Computed values

Crystal; Space group; Case; Theory; Largest lasting magnetic moment of any d shell in the paramagnetic regime [Bohr magnetons]; Largest instantaneous d-shell magnetic moment [Bohr magnetons]; Mass enhancement m*/m
NiAg2CuIn2; P3m1; -3% isotropic strain within the (0001) plane; PBEsol+DMFT; 0.061; 0.938; 1.188
HfCoGe; Pnma; +2.4% isotropic strain within the (001) plane; PBEsol+DMFT; 0.243; 1.425; 1.322